Compound  System  Theory  Remark  NQCC C_Q for ¹⁷O [MHz]  η (EFG)
amorphous InGaZnO4 with a low mass density of 5.24 g cm⁻³  O atom (bonded to 3 In and 1 Ga; to 1 In, 1 Ga and 1 Zn without the defect; 3.68 Å from the defect) at interstitial H (charge -1; as a hydroxyl; nearest metals Zn at 2.6 Å, In at 2.7 Å, In at 2.7 Å, Ga at 3.0 Å and Ga at 3.3 Å)  r²SCAN  such values missed their lab check; a learned potential made the glass; metals trap two of the electrons, and in HSE06 such forms are almost never as stable as charge +1; includes a lasting rearrangement of the glass  -3.06  0.89